DFT results

When an In atom (bonded to 4 O at 2.03 to 2.08 Å) in a-InGaZnO₄ at a low density of 5.24 g/cm³ (defect-free, melt-quenched sample 8) is calculated with r2SCAN with semicore states (remark: such values missed their lab check, which had only other elements; a learned potential made the glass), the ¹¹⁵In quadrupolar coupling constant C_Q is 287 MHz.
We ran rev-vdW-DF2//r2SCAN+rVV10 on atomic H adsorbed on Si(111), with one H on each top Si atom (coverage 0.87 per nm², reacted: H2 (with H from the surface, unbound)) (remark: not checked against measurements; other products may be lower) and found that its adsorption energy with surface reaction, referenced to the gas-phase molecule (exothermic negative) is -1.32 eV.
We ran r2SCAN-D4/SMD//B3LYP-D4 on the aqueous oxidation of the Ga-As bond of GaCl2(H2O)-AsH2 (a cluster model of GaAs) by Br2 (3 further explicit waters, etchant at 1 mol/L, multistep oxidation) (remark: this method missed its lab check; no saddle was found, so a constrained structure stands in for it; includes the metal's uptake of water; the metal may hold too few waters) and found that its Gibbs energy at 25 °C of the third activated complex (formation of the As–Br bond and transfer of hydrogen) taking the separated reactants as zero is -78.2 kJ mol⁻¹.
When a complex of a substitutional Al atom and the H interstitial in carbon (space group #227) (ground-state structure at each charge state q) is calculated with HSE (remark: the pair may not be bound), the Fermi level above E_V at which the stable charge state changes between -1 and -2, for a hydrostatic volume change of -1.5% is 4.971 eV, the Fermi level above E_V at which the stable charge state changes between -1 and -2, for a hydrostatic volume change of +1.5% is 4.909 eV, the E_v-referenced -1/-2 charge-state transition energy at -2% biaxial strain in the (001) plane, most favourable orientation is 4.780 eV, the E_v-referenced -1/-2 charge-state transition energy at +2% biaxial strain in the (001) plane, most favourable orientation is 4.567 eV, the Fermi level above E_V at which the stable charge state changes between -1 and -2, for the lowest-energy defect orientation at -1% strain under uniaxial stress along [110] is 4.881 eV and the Fermi level above E_V at which the stable charge state changes between -1 and -2, for the lowest-energy defect orientation at +1% strain under uniaxial stress along [110] is 4.819 eV.
We ran transition-state theory on rev-vdW-DF2//r2SCAN+rVV10 on the reaction Mo(cht)(CO)3 → C10H7MoO3* + H* (by C-H scission; Mo(cht)(CO)3 = tricarbonyl(cycloheptatriene)molybdenum) on bare Cu(111) surface (surface cell area 0.88 nm², p = 10 Pa) (remark: this method missed its lab check on sticking probabilities; assumes that the H is carried off; crowded by its periodic images; the adsorbed molecule has a nearly broken bond) and found that its log10(r_net / s⁻¹) per site at 150 °C, competing reactions neglected is 1.5, its log10(r_net / s⁻¹) per site at 250 °C, competing reactions neglected is 1.0, its log10(r_net / s⁻¹) per site at 350 °C, competing reactions neglected is 0.6 and its log10(r_net / s⁻¹) per site at 450 °C, competing reactions neglected is 0.5.
When β-Ga2O3 (C2/m) with Ti on 8.33% of the Ga sites (3.2×10²¹ cm⁻³) (periodic array of neutral dopants, site beside 6 O, at the undoped r2SCAN lattice, no spin-orbit coupling) is calculated with TASK on r2SCAN geometries (remark: not checked against measurements), the supercell magnetic moment per dopant atom is 1 μ_B, the atom-resolved magnetic moment M(Ti) is 0.93 μ_B and the moment carried by the atoms neighbouring titanium is -0.09 μ_B.
We ran r2SCAN+rVV10 on the band of the Hf-O stretch of OH bonded to Hf (mixed with the Zr-O stretch of O bonded to Hf and Zr; one mode per cell) at the reacting site after the step Hf-O-H* + ZrCl4 → Hf-O-ZrCl3* + HCl (earlier: HfCl4 binds at O-H and loses Cl as HCl, then H2O replaces the grafted group's Cl with OH, releasing HCl (three times)) on alpha-cristobalite SiO₂ (101) surface carrying 4.9 × 10¹⁴ single silanols/cm² (supercell cross-section 1.6 nm²) (remark: the product may have lower forms) and found that its mean length of the bonds involved in the stretch is 1.958 Å, its bond-parallel Cartesian force constant k_∥ between the two bonded atoms is 20.3 eV/Å² and its band composition (share of the assigned motion) is 52 %.
We ran ωB97X-D3(BJ) on gaseous ReO⁻ (quintet, anion of: rhenium monoxide) and found that its Re–O separation is 1.742 Å.
When the gas-phase reaction SiF4(NCMe) → SiF4 + MeCN (NCMe: acetonitrile) is calculated with PBE0-D3(BJ) (remark: a ligand is only loosely held), the Si-N bond length to the leaving ligand in the reactant is 2.955 Å, the total Wiberg-Mayer bond order to the leaving ligand is 0.06, the net charge on the dissociating ligand in the undissociated reactant from Bader analysis is 0.02 e and the electronic dissociation energy to unrelaxed fragments is 20 kJ mol⁻¹.
We ran LAK + Landauer transport on W at the Σ3 (111)[11̄0] STGB in bcc Mo (substitutional solute on the Mo site, 1.45 atoms nm⁻²) (remark: the same calculation in r2SCAN missed its lab check on pure metals' clean boundaries; the solute hardly binds there; the solute's site lies off the boundary plane; may not be converged) and found that its Δγ_GB (specific resistance change from the clean GB) is 0.008 fΩ m², its resistance–area product (RA) is 0.815 fΩ m², its average electron reflection coefficient is 48.6 % and its specific Landauer conductance (per unit area) is 0.5966 ×10¹⁵ S/m².
We ran ωB97M-V/SMD//B3LYP-D4 on Si–O hydrolysis (cluster: SiF₃-OSi(OSiH₃)₃, model for: SiO₂, reagent and solvent: water) (neat H₂O, associative path, 3 added explicit H₂O) (remark: this method missed its lab check) and found that its maximum Gibbs energy rise from the reactants or any minimum to a later transition state at 25 °C is 33.7 kJ mol⁻¹ and its common logarithm of the transition-state theory (TST) rate per bond per second in pure water at 25 °C is 6.9.
When the conversion of HF and SiH(OH)(SiH₃)(OSiH₃) to SiF(OH)(SiH₃)(OSiH₃) and H₂ in an aqueous medium (in pure water, 1 M undissociated molecules, continuum solvation only) is calculated with PBE0-D3(BJ)/SMD//B3LYP-D4 (remark: checked against only a few measurements; the continuum hydrates HF too weakly), the ΔG at 25 °C is -116.9 kJ mol⁻¹.
When free-standing defect-free h-BN monolayer with one W adatom, at 2% biaxial tensile strain is calculated with RPBE on r2SCAN+rVV10 geometries (remark: the same calculation in r2SCAN+rVV10 missed its lab check), the binding energy at the most stable site, relative to the free atom (positive = bound) is -0.09 eV.
When a pair of neutral Si and P atoms in vacuum (lowest-energy state found, with respect to the isolated atoms) is calculated with scalar-relativistic Hartree-Fock (remark: not checked against measurements), the V(r = 0.125 Å) is 10679.6 eV, the V(r = 0.15 Å) is 7842.8 eV, the V(r = 0.2 Å) is 4574.5 eV, the V(r = 0.25 Å) is 2875.8 eV, the V(r = 0.3 Å) is 1930.6 eV and the V(r = 0.35 Å) is 1376.4 eV.
We ran binary-encounter-Bethe (BEB) theory on Hartree-Fock orbitals with an ωB97M-V threshold on gaseous PO2Br (name: bromodioxophosphorus) (remark: not checked against measurements) and found that its σ_max (total electron-impact ionization) is 8.05 Å² and its electron energy at the ionization cross section maximum is 84 eV.
We ran PBE0-D3(BJ) on the gas-phase reaction ZrCl(OH)3 → ZrCl(OH)2 + OH (remark: not checked against measurements) and found that its DH_298 (bond dissociation enthalpy) is 508.2 kJ mol⁻¹ and its reaction entropy at a temperature of 298 K and a pressure of 1 bar is 142 J/(mol K).
We ran transition-state theory with Eckart tunneling on r2SCAN-D4//ωB97X-D3(BJ) on the reaction Al(CH₃)₃(g) + SiH₂Cl₂(g) → Al(SiHCl₂)(CH₃)₂(g) + CH₄(g) (remark: not checked against measurements) and found that its log₁₀ of the second-order rate constant (cm³ molecule⁻¹ s⁻¹) in the infinite-pressure limit at 100 °C is -27.7, its log₁₀ of the second-order rate constant (cm³ molecule⁻¹ s⁻¹) in the infinite-pressure limit at 200 °C is -25.0, its log₁₀ of the second-order rate constant (cm³ molecule⁻¹ s⁻¹) in the infinite-pressure limit at 300 °C is -23.1 and its log₁₀ of the second-order rate constant (cm³ molecule⁻¹ s⁻¹) in the infinite-pressure limit at 400 °C is -21.8.
When the Cu interstitial in sinoite (disilicon dinitride oxide) (using elemental reference phases for the atomic chemical potentials) is calculated with r2SCAN with HSE06 band edges (remark: a lower state may be missing; not checked against measurements), the ΔH_f (E_F = E_VBM + E_g/2) is 2.66 eV and the energetically most favorable charge state, Fermi level halfway between VBM and CBM is 1 e.
We ran RPBE//rev-vdW-DF2 on Pt atom adsorbed on PtSi(011), Si-terminated, in the setting with b < a < c (remark: the same calculation in rev-vdW-DF2 missed its lab check) and found that its formation energy with solid elemental Pt as reference is 0.42 eV.
When the gas-phase reaction TaBr5 + HF → TaFBr4 + HBr is calculated with CCSD(T)//PBE0-D3(BJ) (remark: not checked against measurements; the reactants first form a complex; the barrier from the reactants' complex may be much higher), the H_TS − ΣH(separated reactants) at 298 K, one step is 4.6 kJ mol⁻¹.
When the reaction TiCl2* → TiCl* + Cl* (further dissociation; following TiCl4 → TiCl3* + Cl* and then TiCl3* → TiCl2* + Cl*; the grafted Ti is bonded to four Ru of the surface) on bare Ru(0001) (1.01 nm² cell) is calculated with transition-state theory on RPBE//r2SCAN+rVV10 (remark: not checked against measurements), the log k (base 10, s⁻¹), 100 °C is 2.3, the log k (base 10, s⁻¹), 200 °C is 4.5, the log k (base 10, s⁻¹), 300 °C is 5.9 and the log k (base 10, s⁻¹), 400 °C is 6.9.
When a pair of neutral Ar and Sn atoms in vacuum (lowest-energy state found, with respect to the isolated atoms) is calculated with scalar-relativistic Hartree-Fock (remark: not checked against measurements), the V(r = 0.6 Å) is 967.5 eV, the V(r = 0.7 Å) is 573.9 eV, the V(r = 0.8 Å) is 352.6 eV, the V(r = 0.9 Å) is 228.2 eV, the V(r = 1 Å) is 154.0 eV and the V(r = 1.1 Å) is 106.6 eV.
When the aqueous cleavage of the Si-O bond of Si(OH)3-OAl(OH)3⁻ (a cluster model of a silicate of Al) by F⁻ (3 additional explicit water molecules, 1 M etchant, associative mechanism) is calculated with r2SCAN-D4/SMD//B3LYP-D4 (remark: this method missed its lab check; continuum solvation is poor at so high a charge; the metal has fewer neighbors than in many solids, so may react far more easily than its film; the metal may hold too few waters; forms with a further bridge, which can be much lower, were left out), the maximum Gibbs energy rise from the reactants or any minimum to a later transition state at 25 °C is 86.1 kJ mol⁻¹ and the log₁₀(k_TST/s⁻¹) per bond (25 °C, [etchant] = 1 M) is -2.3.
When the gas-phase dissociative electron attachment e⁻ + BeCl2 → BeCl⁻ + Cl is calculated with r2SCAN-D4//ωB97X-D3(BJ) (remark: not checked against measurements), the 0 K thermochemical threshold energy is 4.49 eV.